Calculated properties

Crystal; Symmetry; Case; Functional; Remark; Result
O vacancy–F complex in the interface region of SiO2 on Si(001), model no. 2; -; Si side of interface 1, d = 0.8 Å; HSE06; "one site in one model; the passivant doesn't stay bonded at the defect"; "integrated spin density in charge state 0 1 μB; closest-neighbor bond length of the F atom, to Si, charge state 0 1.596 Å; IAO partial charge on F (charge state 0) -0.54 e; Hirshfeld spin population of the most spin-polarized atom, Si, charge state 0 0.45 μB"
elementary step MoO2Br2* → MoOBr2* + O* on H-covered Mo(321) with 10.8 preadsorbed H atoms per nm²; -; simulation cell of 1.11 nm² in the surface plane; r²SCAN+rVV10//rev-vdW-DF2; "the same calculation in rev-vdW-DF2 missed its lab check on clean surfaces' barriers; further bonds break past the saddle"; "apparent activation energy relative to the gas-phase reactant -5.06 eV; change in transition-state energy from the clean surface, with both energies relative to the gas 1.90 eV"
breakdown of Al(C2H5)F already adsorbed on Al/Ru-terminated RuAl(110) into AlF* and C2H5*; -; -; optB88-vdW//rev-vdW-DF2; this method puts whole depositions too far uphill; reaction energy relative to isolated adsorbed species, without coadsorbate interactions -0.24 eV
Ga_Hf point defect close to the interface of amorphous HfO2 on amorphous InGaZn4O7; -; a-HfO2 side, 1.0 Å from interface 1, site with 7 O nearest neighbors; HSE06; "one site in one model; includes a wider rearrangement of the stack; involves a charge at which the stack's own anions bond to each other; not converged with the cell's size; this method missed its lab check"; U_eff = E(q+1) + E(q−1) − 2E(q) at q = 0 -1.84 eV
gas-phase dissociative ionization e⁻ + GaCl3(OMe2) → GaCl2(OMe2) + Cl⁺ + 2 e⁻; -; -; CCSD(T)//ωB97X-D3(BJ); not checked against measurements; thermochemical threshold E_th(0 K) 17.39 eV
β-Ga2O3; C2/m; Al on Ga's site next to Zn on Ga's site, charge 0, spin 1/2, on the Ga site with 4 O at a mean 1.84 Å and the Ga site with 6 O at a mean 2.00 Å, about C1 symmetry, nucleus: Zn with 4 O at 1.89 to 2.03 Å, part of the defect, 2.03 Å from the atom with the most spin; DD-PBE0 on HSE06 geometries; -; "zinc-67 nuclear quadrupole coupling constant (NQCC) 28.2 MHz; local spin population from Voronoi analysis 0.002 electrons"
3C-SiC (F-43m) with Be on 3.12% of the Si sites (1.5×10²¹ cm⁻³); -; periodic array of neutral dopants, at the undoped r2SCAN lattice, site symmetry 3m, no spin-orbit coupling; TASK on r²SCAN geometries; "not checked against measurements; another form is close in energy, and other methods may prefer it; its carriers are neither clearly free nor bound"; "normalised unfolded VB group velocity vs. the undoped VB, at the one-hole-per-dopant Fermi level 0.95; unfolded valence-band spectral weight retained at the filling level for one hole per dopant atom 80 %; share of the band on Be in the valence band at the level that one hole per dopant would reach 4.1 %; original-atom share of the valence band before doping at the one-hole-per-dopant level 0.8 %"
β-Si3N4; P6_3/m; C_Si-V_N, 3-fold Si-coordinated N site, mean distance 1.73 Å, total magnetic moment 1 μB for q = +2 and 0 μB for q = +1; DD-r²SCAN + one-dimensional multiphonon theory with HSE06 coupling; "one charge is never the lowest (negative U); such values missed their lab check badly, and real capture can be far faster"; hole trapping cross-section at 300 K, direct multiphonon mechanism, trap charge +1 before capture 3.8e-20 cm²
corundum (Al2O3); -; Ga_Al-N_O, charge +2, spin 1/2, about C1 symmetry, nucleus: O with 1 N at 1.44 Å and 3 Al at 1.87 to 2.15 Å, 1.44 Å from the atom with the most spin; r²SCAN on HSE06 geometries; in a test radical the isotropic part was over 25% off the all-electron value; "isotropic ¹⁷O HFCC -13.9 MHz; anisotropic ¹⁷O hyperfine coupling constant b (A∥ = a + 2b) -13.5 MHz"
hydroxylated m-HfO2(-111) (terminal OH: 2.3 per nm², bridging OH: 2.3 per nm²); -; ordered monolayer of the aminosilane C8H21NSi (O-H* + R-SiMe2(NMe2) → O-SiMe2R* + HNMe2, R = butyl), surface density 2.29 molecules per nm², 1 in each cell; BEEF-vdW on rev-vdW-DF2 geometries; "this kind of calculation missed its lab check; such changes were mostly too negative"; vacuum level shift ΔE_vac on coating, excluding band bending -0.27 eV
initially unpassivated palladium (111) surface with bromine adsorbed to an areal density of 7.6 atoms/nm²; -; reaction HBr(g) → Br(surface) + 1/2 H2(g), lateral cell area of 0.79 nm²; r²SCAN+rVV10; "this method missed its lab check; a rebuilt layer, which a real surface needn't reach; its electronic state is in doubt; r2SCAN+rVV10's magnetism here may be an artefact"; average ΔE of reaction over the coverage range from zero to the present coverage -1.06 eV
amorphous InGaZnO4 of low density (5.53 g/cm³); -; "Ga atom (bonded to 4 O; 3.35 Å from the defect) at two interstitial H from a split H2 (charge 0; as one H on metal and a hydroxyl; the metals nearest to either H are Zn at 1.6 Å, Ga at 2.4 Å, Zn at 2.5 Å, Ga at 2.6 Å and Zn at 2.7 Å)"; LAK on r²SCAN geometries; "such values missed their lab check; a learned potential made the glass"; gallium-71 quadrupolar coupling C_Q -19.3 MHz
rutile TiO2; -; point defect Tc_Ti, charge -2, spin 3/2, about Cs symmetry, nucleus: Tc with 6 O at 1.97 to 2.06 Å, part of the defect and with the most spin; r²SCAN on HSE06 geometries; "transition-metal guests' couplings missed their lab check; this charge is never the stable one; the orbital term is left out, and may be large"; "⁹⁹Tc Fermi-contact hyperfine constant -250 MHz; ⁹⁹Tc dipolar hyperfine constant b (A∥ = a + 2b) 33.3 MHz"
fourth TS on the aqueous pathway for HF2⁻-induced Ge–O bond cleavage in the Ge(OH)F2–OGe(OH)3 cluster representing GeO2; -; "3 further explicit waters, etchant at 1 mol/L, associative path; at this point: Ge-F forms and H transfer"; ωB97M-V/SMD//B3LYP-D4; -; "WBI of the Ge–O bond to the leaving group 0.70; intrinsic atomic orbital (IAO) charge on the Ge center 1.82 e; IAO atomic charge on the departing O atom -0.94 e; Wiberg bond order of the Ge–F bond being formed 0.11"
near-interface V_N–H defect in the Al2SiO5/GaN(0001) stack; -; Al2SiO5/GaN interface 1, gallium-polar (0001) orientation of the GaN, 1.5 Å into the GaN; HISS; "one site in one model; includes a wider rearrangement of the stack; its depth differs with its charge; not checked against measurements"; "energy required to remove the H atom to a free neutral atom at fixed defect charge -1 1.95 eV; energy required to remove the H atom to a free neutral atom at fixed defect charge -2 2.74 eV"
a-In–Ga–Zn–O with cation ratio In:Ga:Zn = 1:2:1; -; "O atom (bonded to 2 Ga and 1 Zn; to 1 In, 2 Ga and 1 Zn without the defect; 2.82 Å from the defect) at an O vacancy holding one H (charge +1; as H on metal; the missing O was bonded to 1 In and 2 Ga; nearest metals Ga at 1.8 Å, Ga at 2.2 Å, In at 3.3 Å, In at 3.4 Å and Ga at 3.5 Å)"; r2SCAN; "such values missed their lab check; a learned potential made the glass"; "oxygen-17 quadrupolar coupling C_Q 3.52 MHz; quadrupolar asymmetry 0.20"
CH3CH2CH2CH2* dissociation to CH3CH2CHCH2* + H* at the (100) surface of rhodium; -; -; r²SCAN+rVV10//rev-vdW-DF2; the same calculation in rev-vdW-DF2 missed its lab check; barrier height from the adsorbed reactant to the transition state 0.10 eV
Si(111) whose top-layer Si atoms each carry one Br; -; etch step (*Si)3SiBr + Cl(g) → Si-Cl-Si, with the radical bridging the two atoms whose bond has parted (Cl• breaking the Si-Si back bond), lateral cell area of 1.15 nm²; RPBE//r²SCAN+rVV10; "r2SCAN+rVV10 missed its lab check on barriers; a higher saddle may lie on the way; a lower path may exist; any barrier to the etchant's arrival is left out; semilocal DFT tends to lower or remove radicals' barriers; the saddle covers only a later part of the step; without the halogen atom's spin-orbit coupling"; saddle-point energy relative to the separated reactants 1.29 eV
clean GaAs(001)-c(4×4)β; -; neutral Cd atom on Ga's site, 1.28 nm² cell; HSE06-D3(BJ)//r²SCAN+rVV10; "r2SCAN+rVV10 missed its lab check; its electronic state is in doubt; may include the trapping of the dopant's carrier"; layer-9-to-layer-7 segregation energy, counting atomic layers (negative means favourable) -0.06 eV
hydroxylated wurtzite ZnO(0001), with 5.6 bridging OH per nm²; -; "surface O atom (bonded to Zn, and to Hf of the adsorbate; accepting an H bond from O; 0.6 Å above the adsorbate-free surface's top heavy atom) beside intact adsorbed HfCl4, coverage 0.92 per nm²"; HSE06 ΔSCF on r²SCAN+rVV10 geometries; "its lab check passed, but had no case like this; the slab has an unscreened polarization field; the slab's own field lowers the top's lines by roughly 0.2 eV against the substrate's; a bond of the surface opens"; "E_B(O 1s) (adsorbate-free surface E_vac = 0, calibrated to one experimental line) 533.28 eV; O 1s relative binding energy (substrate line set to zero) 0.16 eV"
hexagonal 2H-MoSe2 (P63/mmc) with Se sites 2.08% occupied by Cl (6.7×10²⁰ dopants/cm³); -; bulk layered material, dopants in the neutral charge state, periodically repeated, pristine-host r2SCAN+rVV10 cell, 3m point symmetry at the dopant site, without SOC; LAK on r²SCAN+rVV10 geometries; "not checked against measurements; another form is close in energy, and other methods may prefer it; its carriers are neither clearly free nor bound; the conduction band edge is ill-defined"; "energy shift upon doping of the lowest majority-spin level of the split conduction band minimum -0.216 eV; percentage spectral weight in the lowest-lying majority-spin level of the split conduction band bottom 24 %; 2nd-lowest majority-spin CBM sublevel shift (doped minus undoped) -0.052 eV; spectral weight of the second-lowest level into which the conduction band edge splits, majority spin 17 %; doping-induced shift of the third-lowest level into which the conduction band edge splits, majority spin -0.006 eV; spectral weight of level 3 (third-lowest in energy) of the split conduction band edge, majority spin 46 %"
amorphous Ga-Zn mixed oxide with a molar Ga-to-Zn ratio of 2:1; -; "O atom (bonded to 3 Ga; 3.48 Å from the defect) at an O vacancy holding one H (charge +1; as H on metal; the missing O was bonded to 2 Ga and 1 Zn; nearest metals Ga at 1.6 Å, Zn at 2.4 Å, Ga at 2.4 Å, Ga at 3.1 Å and Ga at 3.1 Å)"; HSE06 on r²SCAN geometries; "such values missed their lab check; a learned potential made the glass"; oxygen-17 quadrupolar coupling C_Q 5.83 MHz
a-In–Ga–Zn–O with cation ratio In:Ga:Zn = 2:1:1; -; "O atom (neighbours Zn at 1.90 Å (which has 3 O), In at 2.11 Å (6 O), In at 2.16 Å (3 O); 2.75 Å from the defect) at an O vacancy with one H 2.3 Å away (charge -1; as H on metal; the missing O was bonded to 1 In, 1 Ga and 1 Zn; the metals nearest to the vacant site are Ga at 1.6 Å, In at 1.8 Å, Zn at 2.6 Å, Zn at 2.9 Å and Ga at 3.4 Å)"; r2SCAN; "such values missed their lab check; a learned potential made the glass; metals trap two of the electrons, and in HSE06 such forms are almost never as stable as charge +1"; "oxygen-17 quadrupolar coupling C_Q 4.55 MHz; quadrupolar asymmetry 0.54"
ordered Hf0.5Zr0.5O2; Pc; V_O-V_O, on the O site with 2 Hf + 2 Zr neighbours at a mean 2.19 Å and the O site with 2 Hf + 2 Zr neighbours at a mean 2.19 Å, net spin 1 μB at charge +1 and 0 μB at charge 0, metastable configuration at charge +1; HISS; "the host also self-traps holes; such values missed their lab check"; "vertical emission energy for radiative hole capture at charge state 0 3.74 eV; Franck-Condon photoionization energy for hole release from charge +1 5.40 eV"
hexagonal TaN; P-6m2; point defect Sn_N; optB86b-vdW on r²SCAN geometries; "not checked against measurements; may not be converged with the cell's size"; E_sol(Sn) vs. bulk Sn and N2 12.12 eV
thermal ALD of NiSi2 on Si-terminated NiSi2(111) from Ni(Me-amd)2, then Si2H6; -; doses: 10 Pa for 2 s then 100 Pa for 10 s, with 5 s purges, Me-amd: N,N'-dimethylacetamidinate; a mean-field microkinetic model on rev-vdW-DF2 (worse than guessing on published processes); "this model missed its lab check; growth from the precursor alone may be false; the precursor already loosens a ligand as it lands; the model has no sink for the precursor's carbon, so any that stays limits growth; saturation is unsure, as dense layers rebuild the surface; the precursor may go on decomposing, so the real window may end far lower"; lowest deposition temperature within the ALD window, scanned from 50 to 400 °C 150 °C
Al2SbAs; P-4m2; interstitial Au, an ordered alloy; DD-RSH-CAM; "a lower state may be missing; a further charge may be stable; this method missed its lab check"; "max. stable charge state q 1 e; lowest stable charge state q -1 e"
a-In–Ga–Zn–O with cation ratio In:Ga:Zn = 3:1:1; -; "In atom (bonded to 6 O; 3.74 Å from the defect) at an O vacancy with one H 3.6 Å away (charge -1; as H on metal; the missing O was bonded to 3 In; the metals nearest to the vacant site are Ga at 1.7 Å, In at 1.7 Å, In at 2.3 Å, In at 3.1 Å and In at 3.1 Å)"; r2SCAN; "such values missed their lab check, which had only other elements; a learned potential made the glass; it may ionize in a larger cell; metals trap two of the electrons, and in HSE06 such forms are almost never as stable as charge +1"; "¹¹⁵In C_Q -213 MHz; quadrupolar asymmetry 0.72"
amorphous In-Zn oxide (In:Zn = 1:1); -; O atom (neighbours Zn at 1.96 Å (which has 4 O), Zn at 2.02 Å (4 O), In at 2.24 Å (5 O), In at 2.26 Å (6 O)), defect-free, quenched sample 6, 1 eV broadening, energy scale calibrated to ZnO's measured peak; r²SCAN with a full core hole; "such values missed their lab check; a learned potential made the glass"; "oxygen K-edge XAS onset (0.25 Mb cross-section threshold) 531.96 eV; centroid energy of the O K-edge absorption spectrum between 528 and 548 eV 538.13 eV; position of the 1st of 3 absorption peaks at the O K edge 534.2 eV; E_peak (O K-edge XAS, 2nd of 3 peaks) 536.1 eV; O K-edge absorption peak energy (3rd of 3 peaks) 538.1 eV"
germanium vacancy close to the interface between SiO2 and Si0.75Ge0.25(110) strained to the Si lattice constant; -; distance into Si0.75Ge0.25 from interface 2: 6.5 Å, first coordination shell of 1 Ge and 3 Si; HSE06; one site in one model; "integrated spin density in charge state -1 1 μB; shortest Si-Ge distance across the vacancy in charge state -1 3.24 Å; Hirshfeld spin population of the most spin-polarized atom, Si, charge state -1 0.23 μB"
Pb2ZrTiO6; R3m; Ru on Zr's site; HSE06; a charge may not be stable; max. stable charge state q 3 e
amorphous Ga-Zn oxide (Ga:Zn = 1:1); -; "O atom (neighbours Ga at 1.84 Å (which has 3 O), Ga at 1.88 Å (4 O), Zn at 2.01 Å (3 O); 2.56 Å from the defect) at an O vacancy holding one H (charge 0; as H on metal; the missing O was bonded to 2 Ga and 2 Zn; nearest metals Zn at 1.8 Å, Ga at 2.1 Å, Zn at 2.6 Å, Ga at 2.8 Å and Zn at 3.1 Å)"; LAK on r²SCAN geometries; "not checked against measurements; a learned potential made the glass; it may ionize in a larger cell; this form is never the stable one in HSE06"; "oxygen-17 isotropic hyperfine coupling (HFC) -75.7 MHz; ¹⁷O hyperfine tensor eigenvalue closest to zero -66.7 MHz; principal ¹⁷O HFCC (middle in magnitude) -66.8 MHz; ¹⁷O hyperfine tensor eigenvalue of greatest magnitude -93.6 MHz"